DFT results

With r²SCAN+rVV10, we obtain for a surface Ru atom (bonded to 2 H and 9 Ru, and to O of the adsorbate; level with the adsorbate-free surface's top heavy atom) beside intact adsorbed SO2 on Ru(0001) surface with a monolayer of hydrogen adsorbed at fcc hollow sites (adsorbate coverage of 0.99 per nm²) (remark: a bond of the surface opens) a r(Ru-H) of 1.96 angstrom, a shortest Ru–Ru bond length of 2.61 angstrom, a longest Ru–Ru bond length of 2.74 angstrom and a Ru–O bond length to the adsorbate of 2.24 angstrom.